Simulation summary

Formula, Space group, Method, Result
Ti2AsSe2, R-3m, r2SCAN+rVV10, Fermi-level DOS projected onto Ti 3d orbitals (per eV per Ti atom) 0.97; Fermi-level DOS projected onto As 4s orbitals (per eV per As atom) 0.014; Fermi-level DOS projected onto As 4p orbitals (per eV per As atom) 0.084; Fermi-level DOS projected onto Se 4p orbitals (per eV per Se atom) 0.18
Ca4AlGe3, Pmm2, r2SCAN meta-GGA, average net Bader charge per Ca atom 1.35 e; average net Bader charge per Al atom -0.39 e; average net Bader charge per Ge atom -1.67 e